harmonic transition-state theory on rev-vdW-DF2 gives the dissociation of adsorbed Ru(dmbd)(CO)3 into adsorbed Ru(CO)3 and adsorbed dmbd on Ru(10-15) (dmbd: 2,3-dimethylbutadiene) (remark: this method missed its lab check on barriers; it probably has a faster way to split; DFT didn't follow the whole path) a log₁₀ of the forward rate constant kf (s⁻¹) at 200 °C of 7.8, a log₁₀ of the forward rate constant kf (s⁻¹) at 300 °C of 8.8, a log₁₀ of the forward rate constant kf (s⁻¹) at 400 °C of 9.5 and a log10 of the backward rate constant in site⁻¹ s⁻¹ at 300 °C and unit coverages of -0.7. harmonic transition-state theory on rev-vdW-DF2 predicts that the reaction Ir(EtCp)(chd)* → Ir(chd)* + (EtCp)* on Ir(111) precovered with 5.0 O per nm² (1.61 nm² cell, chd: 1,3-cyclohexadiene) (remark: this method missed its lab check on clean surfaces' barriers; an adsorbed state may be short-lived; DFT didn't follow the whole path; may be too fast, as any rise to the separated fragments isn't counted) has a log₁₀ of the forward rate constant kf (s⁻¹) at 200 °C of 3.1, a log₁₀ of the forward rate constant kf (s⁻¹) at 300 °C of 4.6 and a log₁₀ of the forward rate constant kf (s⁻¹) at 400 °C of 5.6. harmonic transition-state theory on r²SCAN+rVV10//rev-vdW-DF2 predicts that the reaction Rh(MeCp)(chd)* → Rh(MeCp)* + chd* on Rh(211) precovered with 7.9 O per nm² (1.78 nm² cell, chd: 1,3-cyclohexadiene) (remark: the same calculation in rev-vdW-DF2 missed its lab check on clean surfaces' barriers; the layer rearranges into a higher form than its reference, and a lower one may exist; an adsorbate's ring lies on the surface, and has nearly left its metal; the barrier may be too high, as the path starts above the reactants' lowest state; the surface itself rearranges; the slab's lower magnetic state isn't used; may be too fast, as any rise to the separated fragments isn't counted) has a log₁₀ of the forward rate constant kf (s⁻¹) at 200 °C of 4.8, a log₁₀ of the forward rate constant kf (s⁻¹) at 300 °C of 6.1 and a log₁₀ of the forward rate constant kf (s⁻¹) at 400 °C of 7.1.